{"compound": "tetragonal (P42/nmc) HfO2 with Sc on 12.5% of the cation sites and Ta on 12.5% of the cation sites", "system": "stress-free, one quasi-random Hf24Sc4Ta4O64 cell", "method": "HSE06 on r²SCAN+rVV10 geometries", "remark": "the same calculation in r2SCAN+rVV10 missed its lab check; the tetragonal cell is distorted, and is tetragonal only on average", "relative energy (polar Pca2_1 phase = 0) [meV per formula unit]": 57.6}
{"compound": "bare β-Si3N4(0001)", "system": "surface N atom (bonded to 2 Si; 0.2 Å below the surface's top heavy atom; one of 9 alike)", "method": "HSE06 ΔSCF on r²SCAN+rVV10 geometries", "remark": "its lab check passed, but had no case like this; the surface is metastable, as it has a lower form", "N 1s binding energy (referenced to the vacuum level, calibrated to one measured line) [eV]": 401.75, "N 1s core-level shift with respect to the substrate line [eV]": -0.91}
{"compound": "Si0.5Ge0.5(100)-(2×1) with the dangling bond of every dimer atom saturated by one H", "system": "surface Si atom (bonded to 2 Si and Ge, and to O of the adsorbate; 1.3 Å below the adsorbate-free surface's top heavy atom) beside adsorbed atomic O, 0.82 nm⁻² coverage", "method": "r²SCAN on r²SCAN+rVV10 geometries", "remark": "one random arrangement of the alloy; a bond of the surface opens", "ground-state Bader charge of Si [e]": 1.01, "final-state partial charge on Si from Bader analysis, including the charge of the core hole [e]": -0.04}
{"compound": "H-covered InP(001)-2×2", "system": "reaction H* → H(g) (desorption of a radical) at a surface P atom, one H on each dimer, 1.39 nm² cell", "method": "HSE06-D3(BJ)//r²SCAN+rVV10", "remark": "not checked against measurements", "E_desorption [eV]": 3.37}
{"compound": "reactant complex of the gas-phase reaction MoCl5 + cyclo[NHSiH2NHSiH2] → Mo(cyclo[NSiH2NHSiH2])Cl4 + HCl", "system": "doublet; second reactant: a molecular model of a silazane ring of two Si; surface modeled: silicon nitride", "method": "ωB97X-D3(BJ)", "remark": "a structure keeps a stray imaginary mode", "S − S(separated reactants) at 298 K and 1 bar [J/(mol K)]": -183.3}
{"compound": "vapor-phase SiCl2 insertion into a bond of Al(CH3)2Cl producing Al(SiCl2CH3)(CH3)Cl", "method": "ωB97X-D3(BJ)", "Al···C separation in the product after cleavage of this bond [Å]": 3.71, "MBO of the broken Al–C bond in the product": 0.00, "Al–Si internuclear separation for the product's new bond [Å]": 2.42, "Al-Si Mayer BO (bond formed, product)": 0.84, "Si–C internuclear separation for the product's new bond [Å]": 1.85, "Si-C Mayer BO (bond formed, product)": 1.16}
{"compound": "Te-doped InP (F-43m, 3.1×10²⁰ cm⁻³, 1.56% of P sites substituted)", "system": "periodic impurity array (q = 0), undoped r2SCAN+rVV10 latt. params., w/o SOC", "method": "LAK on r²SCAN geometries", "remark": "not checked against measurements", "cell volume times rms matrix element of the dopant potential between conduction states separated by 0.93 Å⁻¹ and lying 0.88 eV from the band edge [eV Å³]": 47}
{"compound": "a-InGaZnO (In:Ga:Zn = 2:3:1)", "system": "O atom (bonded to 1 In, 1 Ga and 1 Zn; 2.84 Å from the defect) at interstitial H (charge -1; as H on metal; nearest metals Zn at 1.6 Å, Ga at 1.9 Å, Zn at 2.3 Å, Ga at 2.8 Å and Ga at 3.0 Å)", "method": "LAK on r²SCAN geometries", "remark": "such values missed their lab check; a learned potential made the glass; usually not the lowest form at this charge", "¹⁷O C_Q [MHz]": 3.96}
{"compound": "bare (110) face of NiAl", "system": "reaction RuCp2 → Ru(C5H5)* + C5H5* (RuCp2 = bis(cyclopentadienyl)ruthenium), surface cell area 0.92 nm²", "method": "rev-vdW-DF2//r²SCAN+rVV10", "remark": "r2SCAN+rVV10 missed its lab check on barriers; a higher saddle may lie on the way; a lower path may exist; other bonds change too; the saddle covers only part of the step", "activation energy from the adsorbed state [eV]": 1.61, "transition-state level, with the zero of energy at the separated reactants [eV]": 1.03}
{"compound": "bixbyite In2O3", "space_group": "Ia-3", "system": "substitutional Ru on the In site, charge +2, spin 3/2, on the In site with 6 O at a mean 2.18 Å, about S6 symmetry, nucleus: In with 6 O at 2.17 to 2.23 Å, 5.08 Å from the atom with the most spin, mean of 6 alike", "method": "PBEsol on HSE06 geometries", "remark": "the isotropic part lacks core polarization", "A_iso(¹¹⁵In) [MHz]": -2.26, "¹¹⁵In anisotropic HF coupling A_aniso (A∥ = A_iso + 2A_aniso) [MHz]": 0.09}
{"compound": "gaseous 1-isopropylcyclopentadiene (iPrCpH)", "system": "C atom (bonded to H and 2 C; C-C 1.35 to 1.46 Å; the lower in binding energy of 2 such), in the isolated-molecule limit", "method": "PBEsol ΔSCF on r²SCAN+rVV10 geometries", "C 1s binding energy (referenced to the vacuum level, calibrated to one measured line) [eV]": 289.88, "C 1s XPS peak shift in binding energy, referenced to C with 4 bonded H neighbours in CH4 vapour [eV]": -0.96}
{"compound": "low-density amorphous InGaZnO4 (5.53 g/cm³)", "system": "In atom (with a share of the trapped electrons; neighbours O at 2.14, 2.14, 2.31 and 2.58 Å; H at 2.31 Å; nearest metal Zn at 2.60 Å; 2.27 Å from the defect) at an O vacancy holding one H (charge -1; as H on metal; the missing O was bonded to 1 In and 2 Ga; nearest metals Ga at 1.6 Å, In at 2.3 Å, Ga at 2.6 Å, Zn at 3.5 Å and Ga at 3.5 Å)", "method": "r²SCAN", "remark": "not checked against measurements; a learned potential made the glass; metals trap two of the electrons, and in HSE06 such forms are almost never as stable as charge +1; includes a lasting rearrangement of the glass; without the cell's charged background, about 0.2 eV higher per unit of positive charge; with the core hole its sign may differ", "initial-state In 1s core-level binding energy shift relative to the In average in the defect-free film [eV]": 0.05, "defect-induced initial-state shift in the In 1s binding energy of the same atom [eV]": 0.10}
{"compound": "a-InGaZnO (In:Ga:Zn = 2:2:1)", "system": "O atom (bonded to 2 In and 1 Ga; 3.18 Å from the defect) at interstitial H (charge -1; as a hydroxyl; nearest metals Ga at 2.4 Å, Zn at 2.6 Å, Zn at 2.6 Å, In at 2.8 Å and Ga at 2.9 Å)", "method": "LAK on r²SCAN geometries", "remark": "such values missed their lab check; a learned potential made the glass; it may ionize in a larger cell; metals trap two of the electrons, and in HSE06 such forms are almost never as stable as charge +1; the sign means little, as η is near 1", "¹⁷O C_Q [MHz]": -5.10}
{"compound": "amorphous In-Ga-O with In:Ga = 1:1", "system": "Ga atom (bonded to 4 O at 1.82 to 1.90 Å) (the higher in coupling of 2 such), no defects, quench #4", "method": "r²SCAN with semicore states", "remark": "such values missed their lab check; a learned potential made the glass", "⁷¹Ga quadrupole coupling C_Q (eQV_zz/h) [MHz]": 26.6}
{"compound": "clean (110) surface of tungsten", "system": "bis(cyclopentadienyl)dihydridomolybdenum adsorbed on a full inhibitor layer of butanethiol (bound by BuSH → C4H9* + S* + ½ H2; 2.7 per nm²), less one molecule per cell,, 1.48 nm² supercell, gas pressure 10 Pa", "method": "transition-state theory on r²SCAN+rVV10", "remark": "not checked against measurements; with estimated vibrations", "log10(equilibrium coverage) of the molecularly adsorbed species at 250 °C, as a fraction of sites and with reactions neglected": 0.0}
{"compound": "clean (0001) surface of ruthenium", "system": "reaction HfI4 → HfI4* (between the inhibitors) at a full inhibitor layer of 3-hexyne (bound by hexyne → C6H9* + ½ H2; 3.2 per nm²), less one molecule per cell,, 1.57 nm² supercell, gas pressure 10 Pa", "method": "transition-state theory on r²SCAN+rVV10", "remark": "not checked against measurements; from a constrained structure, not a true saddle; the inhibitors move aside, over an unknown barrier; the top may be a constrained point on the way into the layer; with estimated vibrations", "log10 of the net turnover frequency in s⁻¹ at 150 °C, neglecting competing reactions": 0.5, "log10 of the net turnover frequency in s⁻¹ at 250 °C, neglecting competing reactions": 0.2, "log10 of the net turnover frequency in s⁻¹ at 350 °C, neglecting competing reactions": 0.1}